First-principles data

r2SCAN meta-GGA run on Mg5RhAu2 (Pbam) finished: colour CIELAB (L*) = 86, colour CIELAB (a*) = 0.00, colour CIELAB (b*) = 3, colour CIELAB (C*) = 3
r2SCAN meta-GGA run on PdPt3Sr2Zn4 (P-4m2) finished: colour CIELAB (L*) = 83, colour CIELAB (a*) = 0.00, colour CIELAB (b*) = 10, colour CIELAB (C*) = 10
r2SCAN meta-GGA run on Sc6PtAs2Se3 (C2/m) finished: colour CIELAB (L*) = 62, colour CIELAB (a*) = -1, colour CIELAB (b*) = -6, colour CIELAB (C*) = 6
r2SCAN meta-GGA run on Hf2MoPt (Fm-3m) finished: colour CIELAB (L*) = 78, colour CIELAB (a*) = 2, colour CIELAB (b*) = 6, colour CIELAB (C*) = 6
r2SCAN meta-GGA run on NbPt3Ta2 (Pmma) finished: colour CIELAB (L*) = 83, colour CIELAB (a*) = -1, colour CIELAB (b*) = 6, colour CIELAB (C*) = 6
r2SCAN meta-GGA run on As4BaNi2 (Immm) finished: colour CIELAB (L*) = 74, colour CIELAB (a*) = 4, colour CIELAB (b*) = 4, colour CIELAB (C*) = 6
r2SCAN meta-GGA run on VNi8B2 (C2/m) finished: colour CIELAB (L*) = 84, colour CIELAB (a*) = 0.00, colour CIELAB (b*) = 3, colour CIELAB (C*) = 3
r2SCAN meta-GGA run on CGaMoTi (P6_3mc) finished: colour CIELAB (L*) = 75, colour CIELAB (a*) = 1, colour CIELAB (b*) = -4, colour CIELAB (C*) = 5